First-principles data

| Compound | Space group | Method | Result |
|---|---|---|---|
| CoGaWO6 | P42nm | r2SCAN+U | electron density of states mass 1.3 m_e; effective density of conduction states at 300 K 3.6e+19 per cm³; distance to the next conduction band 0.23 eV; hole mass 3.4 m_e; hole density of states mass 4.1 m_e; effective density of valence states at 300 K 2.1e+20 per cm³ |
| KCr3S3 | P6_3/m, No. 176 | DFT (r2SCAN) | electron density of states mass 4.1 m_e; effective density of conduction states at 300 K 2.1e+20 per cm³; distance to the next conduction band of its spin 0.00 eV; hole mass 7.6 m_e; hole density of states mass 13 m_e; effective density of valence states at 300 K 1.1e+21 per cm³ |
| C8H11ClCuN2O3S | P-1, No. 2 | r2SCAN+rVV10 | electron density of states mass 9.9 m_e; effective density of conduction states at 300 K 7.8e+20 per cm³; distance to the next conduction band of its spin 0.00 eV; distance to the conduction bottom of the other spin 1.59 eV; hole density of states mass 11 m_e; effective density of valence states at 300 K 9.7e+20 per cm³ |
| C14H15BrO3 | P2_1, No. 4 | r2SCAN+rVV10 | electron density of states mass 24 m_e; effective density of conduction states at 300 K 3e+21 per cm³; distance to the next conduction band 0.00 eV; hole mass 12 m_e; hole density of states mass 9.2 m_e; effective density of valence states at 300 K 7e+20 per cm³ |